Simulation summary

GGA-PBE gives SrEu₃O₄ (Pm-3m, #221) a Voigt-Reuss-Hill Poisson ratio ν_VRH of 0.227, a v_L (polycrystal) of 4.788 km s⁻¹, a transverse sound velocity v_t of the polycrystalline aggregate of 2.845 km s⁻¹ and a Debye temperature from elastic constants of 368.0 K.